Calculated properties

4H-silicon carbide, C vacancy complexed with Mg substituting for Si, in its lowest form at each charge; r2SCAN meta-GGA (remark: not checked against measurements); acceptor ionization energy (0/-) 1.81 eV; pressure coefficient of the (0/-1) charge transition level with respect to the valence band edge 1 meV/GPa; d[E$_{C}$ − ε(0/-1)]/dP 1 meV/GPa
gas-phase DEA pathway of BCl$_{2}$(NiPr$_{2}$) with BCl$_{2}$⁻ as the ionic fragment and NiPr$_{2}$ as the neutral fragment; r2SCAN-D4//ωB97X-D3(BJ) (remark: not checked against measurements); E$_{th}$ (thermochemical, 0 K) 3.70 eV
adsorbate-free Ru (0001) facet, B atom (bonded to 3 C, and to 3 Ru of the surface) of intact adsorbed BMe3, coverage 0.99 per nm²; RPBE ΔSCF on r2SCAN+rVV10 geometries (remark: not checked against measurements); core-level B 1s binding-energy shift (relative to B bonded to 3 C in gaseous BMe3, after adding the adsorbate-free surface's work function) -2.29 eV
α-cristobalite SiO$_{2}$(101) slab bearing 4.9 single silanols (≡Si-OH) per square nanometer of surface, gain peak (mostly the symmetric C-H stretch of CH3 bonded to N) in the infrared difference spectrum (after less before, reacting groups only, field normal to the surface, 20 cm-1 line width) of the step Mg-O-H* + Hf(NMe2)4 → Mg-O-Hf(NMe2)3* + HNMe2 (earlier: MgCp2 binds at O-H and loses Cp as CpH, then H2O replaces the grafted group's Cp with OH, releasing CpH), 1.6 nm² cell; r2SCAN+rVV10 (remark: not checked against measurements; other bonds also changed, which the equation doesn't show; the product may have lower forms); IR intensity gained per cell (single-line equivalent at equal height) 130 km/mol
bare β-Ga$_{2}$O$_{3}$(010), ordered monolayer of the thiol C10H5F17S (R-SH → RS* + H*, R = 1H,1H,2H,2H-perfluorodecyl, H* on a surface anion), 2.91 molecules per nm², 2 per cell; r2SCAN+rVV10 on rev-vdW-DF2 geometries (remark: this kind of calculation missed its lab check; such changes were mostly too negative); surface-dipole contribution to the work function change on coating (vacuum-level step, no band bending) 0.03 eV
silicon-doped zinc blende Zn$_{0.67}$Mg$_{0.33}$O, 4.17% of cation sites, with vacancy compensation on 4.17% of cation sites, stress-free, one quasi-random Zn28Mg16Si2O48 cell; r2SCAN+rVV10; crystal volume per cation-sublattice site 23.35 Å^3
W2N (I41/amd), Pd on W's site; r2SCAN meta-GGA (remark: not checked against measurements; the host's order may not be its lowest; the ideal crystal is unstable in this method); heat of solution of palladium (references: bulk Pd and bulk W) 0.38 eV
5-coordinated surface site of GaF$_{3}$ (01$\bar{1}$2), ligand transfer F* + AlCl(CH3)2 → Cl* + AlF(CH3)2, which hands Cl to a top Ga atom (originally bonded to 5 F; already with 2 Cl in place of as many F), 2.01 nm² cell; ωB97M-V//r2SCAN+rVV10 (remark: not checked against measurements); adsorption energy before reaction (negative if bound) -2.31 eV
wurtzite beryllium oxide, As interstitial, charge +3, no free-carrier scattering, 1e20 defects/cm³, 300 K, relaxation-time approximation; r2SCAN + T-matrix and Boltzmann transport (remark: this method missed its lab check on dopants that give free carriers; the defect's scattering is probably a little low); frequency below which phonons contribute 50% of κ$_{L}$ 8.4 THz; phonon MFP at 50% thermal conductivity accumulation 23 nm
gas-phase reaction between In(CH$_{3}$)$_{3}$ and atomic F yielding In(CH$_{2}$)(CH$_{3}$)$_{2}$ and HF by abstraction; r2SCAN-D4//ωB97X-D3(BJ); ΔH$_{rxn}$ at 298 K -153.7 kJ/mol
otherwise clean Si(001)-2×1, strained by +1.5% in its plane, reaction SiH2Cl* → SiHCl* + H* (decomposition of an adsorbed fragment; the group's H moves to a surface Si atom that is two bonds from its site) at the two atoms of one dimer (Si-SiH2Cl and Si-Cl), 2.44 nm² cell; r2SCAN+rVV10 (remark: a bare dimer is flat rather than buckled in some state; on this stretched face a flat dimer may be lower; the reference surface relaxed to a lower form); ΔZPE‡ -0.10 eV
GaP (gallium phosphide) (F$\bar{4}$3m, no. 216), cleavage fracture on (111) planes, cut between atomic planes 2.36 Å apart, with Ga outermost on one side and P on the other; r2SCAN meta-GGA (remark: on a k-mesh that may miss the band edges); calculated E$_{g}$ (rigid opening δ = 0.15 Å) 1.86 eV; calculated E$_{g}$ (rigid opening δ = 0.3 Å) 1.68 eV; calculated E$_{g}$ (rigid opening δ = 0.45 Å) 1.43 eV; calculated E$_{g}$ (rigid opening δ = 0.6 Å) 1.15 eV; calculated E$_{g}$ (rigid opening δ = 0.8 Å) 0.80 eV; calculated E$_{g}$ (rigid opening δ = 1.05 Å) 0.41 eV
gaseous NFBr2, name: dibromofluoroamine; G0W0@ωB97X-D3(BJ)//ωB97X-D3(BJ); binding energy of occupied level 7 counted down from the HOMO, degenerate levels counted once 17.2 eV; binding energy of occupied level 8 counted down from the HOMO, degenerate levels counted once 17.6 eV; binding energy of occupied level 9 counted down from the HOMO, degenerate levels counted once 18.1 eV
the reaction Ru(chd)(CO)3* → Ru(chd)(CO)2* + CO* on Al/Ru-terminated RuAl(110), chd: 1,3-cyclohexadiene; rev-vdW-DF2 (remark: the barrier may be too low, as DFT didn't follow the whole path); length of the breaking Ru-C bond in the transition state 2.83 Å; imaginary frequency of the transition state (magnitude, rigid slab) 70 cm⁻¹; Bader charge on the adsorbate in the transition state (net) -2.09 e; ΔZPE‡ (forward) -0.02 eV
cyclo[CH$_{2}$CH$_{2}$CH$_{2}$CH$_{2}$CH$_{2}$CH$_{2}$] adsorbed on a Mo/Si-terminated tetragonal MoSi$_{2}$(110) slab; RPBE//rev-vdW-DF2 (remark: the same calculation in rev-vdW-DF2 missed its lab check); adsorption energy E$_{ads}$ (negative = bound) 0.22 eV; formation energy ΔE$_{f}$ with respect to gaseous CH$_{4}$ and H$_{2}$ 4.93 eV
single Ti adatom on the Si-terminated (011) surface of C54-TiSi$_{2}$, top atoms shifted to the lowest form found in the cut's own cell, with a the shortest axis and c the longest; PBEsol + transition-state theory with r2SCAN vibrations (remark: the same calculation in r2SCAN missed its lab check on pure metals' adatoms; its lowest form is Si vacancy plus Si adatom plus Ti adatom; a lower path may exist; a lower form of the defect may exist; this form of the face wouldn't be stable in equilibrium); log10[D$_{d}$ (cm²/s)] across [$\bar{1}$00] at T = 300 °C -14.0; base-10 logarithm of the surface mass-transport coefficient δD in cm³ s⁻¹ across [$\bar{1}$00] at 100 °C, stoichiometric material -33.7; base-10 logarithm of the surface mass-transport coefficient δD in cm³ s⁻¹ across [$\bar{1}$00] at 300 °C, stoichiometric material -25.3; base-10 logarithm of the surface mass-transport coefficient δD in cm³ s⁻¹ across [$\bar{1}$00] at 400 °C, stoichiometric material -23.0